DFT results

Task: estimate the rVV10 result for C14H14N4O6 (space group P-1) (at 0.5 GPa).
Answer: average electron effective mass 3.85 mₑ

Q: What does PBEsol give for H₆InGaN₂F₆ (space group Cm) ((001) biaxial strain, ε = +1%)?
A: The average electron effective mass is 0.55 mₑ.

Q: What does TASK give for lanthanum gallium oxide (space group Pm3̄m)?
A: The average electron effective mass is 0.68 mₑ.

Q: What does PBEsol give for sodium aurate (space group Cmcm) (under uniaxial strain of +3% in the [010] direction)?
A: The average electron effective mass is 0.72 mₑ.

Task: estimate the HSE06 result for Li2Ti7Nb6O30 (space group P3) (-1.5% uniaxial strain along [1-100]) (remark: doubtful).
Answer: average electron effective mass 2.20 mₑ

Task: estimate the WC result for Cs₄Rb₄ZnHgBi₄ (space group C2/m) (at 0.5 GPa).
Answer: average electron effective mass 0.23 mₑ

Task: estimate the LDA result for C6H6N2O2Se (space group P-1).
Answer: average electron effective mass 2.24 mₑ

Q: What does rev-vdW-DF2 give for Ga₂STe₂ (space group C2/m)?
A: The average electron effective mass is 0.28 mₑ.

Q: What does r2SCAN give for C2H6N4Se2 (space group P21/c) (+0.5% biaxial strain in the (001) plane)?
A: The average electron effective mass is 3.42 mₑ.

Task: estimate the HSE06+D3(BJ) result for C₈H₁₂O₄ (space group P1̄) (at 4 GPa).
Answer: average electron effective mass 3.29 mₑ

Q: What does r2SCAN give for BaSrIn₄O₈ (space group Pm) (at 4 GPa)?
A: The average electron effective mass is 0.33 mₑ.

Q: What does LDA give for Li₉BiSb₂ (space group Immm) ((001) biaxial strain, ε = -1.5%) (remark: doubtful)?
A: The average electron effective mass is 0.37 mₑ.

Task: estimate the N12 result for Sc2Al3P3S3 (space group Pmm2).
Answer: average electron effective mass 1.15 mₑ

Task: estimate the r²SCAN+D3(BJ) result for O1-nickel(IV) oxide (under uniaxial strain of +1.5% in the [0001] direction).
Answer: average electron effective mass 0.87 mₑ

Q: What does r2SCAN give for digallium trisulfide (space group I4₁md)?
A: The average electron effective mass is 0.32 mₑ.

Task: estimate the r²SCAN+D3(BJ) result for POF (space group P2₁) (under uniaxial strain of +1.2% in the [001] direction) (remark: doubtful).
Answer: average electron effective mass 1.82 mₑ

Q: What does PBEsol give for Pb₃CdSe₂Te₂ (space group R3̄m) ((112̄0) biaxial strain, ε = +0.75%)?
A: The average electron effective mass is 0.15 mₑ.

Q: What does r²SCAN+D3(BJ) give for C₂F₃N (space group P2₁/c) (at 1.5 GPa) (remark: doubtful)?
A: The average electron effective mass is 2.78 mₑ.

Task: estimate the r2SCAN result for LaMoN₃ (space group P2₁/m) ((001) biaxial strain, ε = -1%).
Answer: average electron effective mass 0.91 mₑ

Q: What does SCAN+rVV10 give for HgZn₃Se₄ (space group P4̄m2)?
A: The average electron effective mass is 0.08 mₑ.

Task: estimate the HISS result for C₁₀H₁₈Br₂N₄S₂Sn (space group P1̄) (under uniaxial strain of +2.4% in the [010] direction, other dimensions fixed) (remark: doubtful: the cells may differ in a second way, such as a distortion that only some of them made, so their differences needn't come from the stated change).
Answer: average electron effective mass 2.14 mₑ

Q: What does LDA give for BaAg₂SiS₃Se (space group Cmm2)?
A: The average electron effective mass is 0.19 mₑ.

Task: estimate the HSE06 result for SrHOCl (space group P6₃mc).
Answer: average electron effective mass 0.41 mₑ

Q: What does r2SCAN give for CsRbAg₂SSe (space group Amm2)?
A: The average electron effective mass is 0.47 mₑ.

Task: estimate the PBEsol result for BeCaTe2 (space group I-42d) (remark: doubtful: it relaxed to a cell whose proportions differ from the given one's by over 8%).
Answer: average electron effective mass 0.68 mₑ

Q: What does PBEsol give for TiSi₂O₆ (space group C2) (under uniaxial strain of +3.6% in the [010] direction) (remark: doubtful)?
A: The average electron effective mass is 4.13 mₑ.

Task: estimate the r2SCAN result for titanite-type CaGe₂O₅ (space group C2/c).
Answer: average electron effective mass 0.35 mₑ

Task: estimate the r2SCAN result for HfSn₃S₈ (space group P3m1).
Answer: average electron effective mass 0.50 mₑ

Task: estimate the r2SCAN result for K₂PtC₆N₆ (space group P3̄1m).
Answer: average electron effective mass 4.42 mₑ

Task: estimate the r²SCAN+D3(BJ) result for C₉H₅N (space group P1̄) ((001) biaxial strain, ε = -0.75%) (remark: doubtful).
Answer: average electron effective mass 1.33 mₑ

Q: What does vdW-DF3-opt1 give for CH₄As₂O (space group P4̄2₁m) (at 3 GPa) (remark: doubtful)?
A: The average electron effective mass is 0.69 mₑ.

Q: What does HSE06 give for RbYbSe2 (space group P63/mmc)?
A: The average electron effective mass is 0.49 mₑ.